First-principles data

diffusion of the Si vacancy along the coincidence interface of tetragonal MoSi2(110) with N-terminated wurtzite AlN(000-1), 4:9 heterointerface supercell, azimuthal angle 0.1°, misfit strain of -2.8% and -3.1% accommodated in AlN by RPBE (remark: the same calculation in r2SCAN missed its lab check; an idealized interface) → segregation energy referenced to the identical defect in bulk MoSi2 (negative values favor segregation) -1.29 eV
diffusion of the Mo self-interstitial along the coincidence interface of tetragonal MoSi2(110) with N-terminated WC-type TaN(0001), 4:9 heterointerface supercell, azimuthal angle 0.1°, misfit strain of 2.8% and 2.5% accommodated in TaN by GGA-PBEsol (remark: the same calculation in r2SCAN missed its lab check; an idealized interface; not relaxed in its magnetic state) → segregation energy referenced to the identical defect in bulk MoSi2 (negative values favor segregation) -8.77 eV
diffusion of the Mo vacancy along the coincidence interface of tetragonal MoSi2(110) with bcc Ta(110), 3:7 lattice match, 24.7° rotation, strains of 1.4% and -3.1% in Ta by r²SCAN (remark: this method missed its lab check; an idealized interface) → segregation energy referenced to the identical defect in bulk MoSi2 (negative values favor segregation) -1.22 eV
diffusion of the Mo vacancy along the (103)[010] symmetric tilt grain boundary in C11b MoSi2 by r²SCAN (remark: not checked against measurements) → segregation energy referenced to the identical defect in bulk MoSi2 (negative values favor segregation) -0.97 eV
diffusion of the Mo vacancy along the coincidence interface of tetragonal MoSi2(110) with β-Si3N4(0001), matched at 3:1 surface cells, rotated by 29.9°, Si3N4 strained by 3.1% and 2.8% by GGA-PBEsol (remark: the same calculation in r2SCAN missed its lab check; an idealized interface) → segregation energy referenced to the identical defect in bulk MoSi2 (negative values favor segregation) -1.67 eV
diffusion of the Si self-interstitial along the coincidence interface of tetragonal MoSi2(110) with Ru(0001), 7:19 lattice match, 4.2° rotation, strains of 1.6% and 1.3% in Ru by r²SCAN (remark: this method missed its lab check; an idealized interface; metastable, as the host can rebuild around the defect; the defect probably lies lower away from the interface) → segregation energy referenced to the identical defect in bulk MoSi2 (negative values favor segregation) -3.64 eV
diffusion of the Si self-interstitial along the coincidence interface of tetragonal MoSi2(110) with two sheets of graphene, commensurate 4:13 surface cells, θ = 13.9°, ε(graphene) = 2.1%, 1.8% by rev-vdW-DF2 (remark: the same calculation in r2SCAN missed its lab check; an idealized interface) → segregation energy referenced to the identical defect in bulk MoSi2 (negative values favor segregation) -4.51 eV
diffusion of the Si vacancy along the coincidence interface of tetragonal MoSi2(110) with Ti-terminated TiN(111), 4:9 heterointerface supercell, azimuthal angle 0.1°, misfit strain of 0.9% and 0.6% accommodated in TiN by r²SCAN (remark: this method missed its lab check; an idealized interface) → segregation energy referenced to the identical defect in bulk MoSi2 (negative values favor segregation) -1.53 eV